[r2SCAN] Sr4PbTe5 (I4/mmm): formation energy per atom = -1.73 eV per atom
[r2SCAN+rVV10] Mn4P2O9 (Pnma) (remark: doubtful: it includes the strain energy of another functional's geometry): formation energy per atom = -2.28 eV per atom
[optB88-vdW] C12H32N2S9 (C2): formation energy per atom = -0.21 eV per atom
[OFR2] Ge3Si2C3 (Fmm2): formation energy per atom = 0.27 eV per atom
[PBEsol] Y3PdZn2Al3 (P-62m): formation energy per atom = -0.64 eV per atom
[SCAN] Fe2AsBr (R3m) (remark: not the ground state; doubtful: it includes the strain energy of another functional's geometry): formation energy per atom = 0.24 eV per atom
[PET-MAD-S 1.6 (machine-learned potential)] Na4SrAs2 (R-3m): formation energy per atom = -0.74 eV per atom
[r2SCAN+rVV10] Sn4C2TeSe (P-6m2): formation energy per atom = 0.57 eV per atom
[PET-OMat-S (machine-learned potential)] MgMn2Rh3 (P4/mmm): formation energy per atom = -0.30 eV per atom
[HSE06] Ti2MoAl3 (Cmmm) (remark: doubtful: it includes the strain energy of another functional's geometry): formation energy per atom = -0.39 eV per atom
[HSE06] Hg3HfSe2Br6 (P21/c): formation energy per atom = -0.97 eV per atom
[HSE06] MgLa2CoCd (P4/mmm) (remark: doubtful: it includes the strain energy of another functional's geometry): formation energy per atom = -0.08 eV per atom
[r2SCAN] FeCu2Al4 (I4/mmm): formation energy per atom = -0.19 eV per atom
[PET-OMAD-S (machine-learned potential)] LaGe4C4 (P-6m2): formation energy per atom = 0.73 eV per atom
[PET-OMAD-S (machine-learned potential)] Hg2Sn2AsSb3 (C2): formation energy per atom = 0.04 eV per atom
[PET-OMat-S (machine-learned potential)] Pd6AlBi (Amm2): formation energy per atom = -0.44 eV per atom
[r2SCAN] CaIn2CdCl6 (R3): formation energy per atom = -1.58 eV per atom
[PBEsol] CdInSbSe (R3m): formation energy per atom = -0.29 eV per atom
[r2SCAN+D3(BJ)] GaAlNBi (Pmn21): formation energy per atom = -0.18 eV per atom
[optB88-vdW] Mo4NbN4 (I4/m) (remark: doubtful: it includes the strain energy of another functional's geometry): formation energy per atom = -0.55 eV per atom
[PBEsol] Ag2SnSbSe4 (P2/m): formation energy per atom = -0.24 eV per atom
[optPBE-vdW] Hf2LiNi3Al2 (P3m1) (remark: doubtful: it includes the strain energy of another functional's geometry): formation energy per atom = -0.47 eV per atom
[HSE06] Zn3Al2Se6 (R3): formation energy per atom = -0.92 eV per atom
[r2SCAN] YMn2Sn2 (I4/mmm) (remark: not the ground state; doubtful): formation energy per atom = -0.36 eV per atom
[TPSS] pyrite-type SiO2 (remark: doubtful: it includes the strain energy of another functional's geometry): formation energy per atom = -2.41 eV per atom [experiment: SiO2 (amorphous): formation enthalpy = -903.49 kJ/mol (298.15 K)]
[PBEsol] Ba2CoPO6 (Fm-3m): formation energy per atom = -2.08 eV per atom
[PBEsol] Cr4Zn2CAs (P-3m1): formation energy per atom = 0.12 eV per atom
[PBEsol] Ti2TaAl3 (Cmmm): formation energy per atom = -0.35 eV per atom
[PBEsol] TaSe2 (P21/c): formation energy per atom = -0.62 eV per atom
[HSE06] Hf2Pt6C (Fm-3m) (remark: doubtful: it includes the strain energy of another functional's geometry): formation energy per atom = -0.56 eV per atom
[MACE-MPA-0 (machine-learned potential)] Fe3MnNi8 (C2/m): formation energy per atom = -0.06 eV per atom
[MACE-MPA-0+D3(BJ) (machine-learned potential)] La3Y2ScO9 (P3m1): formation energy per atom = -3.64 eV per atom